First-principles data

gaseous tris(acetylacetonato)gallium (Ga(acac)3), C atom (bonded to O and 2 C; one of 6 alike), isolated molecule by r2SCAN ΔSCF on r2SCAN+rVV10 geometries (remark: its lab check passed, but lacked some of these elements) => core-level C 1s binding energy (from the vacuum level, calibrated to one measured line) 292.14 eV, core-level C 1s binding-energy shift (relative to C bonded to 4 H in gaseous CH4) 1.30 eV, initial-state part of the C 1s shift (relative to C bonded to 4 H in gaseous CH4) 2.78 eV, final-state (screening) part of the C 1s shift (relative to C bonded to 4 H in gaseous CH4) -1.48 eV